First-principles data

- MnBi2Te4, two-dimensional (2D) nanosheet, -0.8% biaxial strain in its plane: PBE+U electron affinity 3.87 eV